Q: What does r²SCAN+rVV10 with HSE06 band edges give for a FePt(001) (P4/mmm)/CuGaO2(01-12) (R-3m) Schottky contact (remark: this method failed a lab check: a barrier's change between two metals on one substrate)?
A: The E_c − E_F at the interface is 1.18 eV and the E_F − E_v at the interface is 1.26 eV.

Task: estimate the r²SCAN with HSE06 band edges result for CoGa on Ge(111) (remark: this method failed a lab check: a barrier's change between two nitrides or other such compounds on Si or Ge).
Answer: E_c − E_F at the interface 0.553 eV and E_F − E_v at the interface 0.0996 eV